First-principles data

Task: estimate the r2SCAN result for a (1-10)-oriented surface of triclinic Cu2Te2Se [P-1, No. 2].
Answer: WF 4.92 eV

Task: estimate the r²SCAN+DMFT at 600 K result for cubic Ca2Ru2O7 [Fd-3m, No. 227] (double counting: following, kelvin: 600).
Answer: percentage of magnetic-ion-derived states at the poorer edge of the DMFT gap Eg, reported as 0 if Eg is zero or set by a wide band 0.00 %

Task: estimate the r²SCANh result for tetragonal MnIn7As8S32 [I-4, No. 82] (remark: the magnetic order is undecided).
Answer: total magnetic moment per atom 0.08 μ_B/atom

Task: estimate the r²SCAN+rVV10 result for a (041)-oriented surface of orthorhombic CsNd2Ag3Te5 [Cmcm, No. 63] (remark: perhaps lowered by a distortion).
Answer: surface energy 0.46 J/m²

Task: estimate the r²SCAN+U result for a (10-1)-oriented surface of monoclinic Na3TlFe2O6 [C2/m, No. 12].
Answer: E_vac − E_VBM 4.53 eV

Task: estimate the the study of adsorption in HSE06 (starting from r²SCAN's structures) result for the (001) surface of Y5Cu2Bi [I4/mcm].
Answer: E_ads(H) from HSE06 -0.99 eV, E_ads of CH3 (HSE06) -0.06 eV and atomic hydrogen adsorption energy minus CH3 adsorption energy with the HSE06 hybrid functional -0.93 eV

Task: estimate the r²SCAN with the RPA's correction result for v(O) (q = 0) in Ruddlesden-Popper Ba2RuO4.
Answer: O vacancy formation energy with RPA correction 3.78 eV

Task: estimate the HSE06 result for Ca3Zr2O7 [Cmc21].
Answer: computed direct band gap 5.76 eV

Q: What does r2SCAN give for Mn3Ge5Br16 [Cm] (gap: HSE06, wavelength: 589, thickness: 500)?
A: The computed EP at the smallest direct gap is 0.13 eV.

Task: estimate the r2SCAN result for Mg3ZnTe4 [P-43m].
Answer: volume per atom 32.4 Å3/atom

Task: estimate the r2SCAN result for monoclinic Th2Ni5B4 [C2/m, No. 12].
Answer: elongation of the equilibrium morphology 1.14, equilibrium morphology flatness 1.05, proportion of the equilibrium particle surface occupied by the dominant facet type 25 %, Wulff-averaged surface energy 1.919 J/m², formation energy ΔEf for a 5 nm crystallite -0.337 eV/atom and particle sphericity from the Wulff construction 0.94

Q: What does r2SCAN give for orthorhombic Sr4ZnSi3 [Pmm2, No. 25]?
A: The shear elastic modulus is 28 GPa and the Young's modulus E is 67 GPa.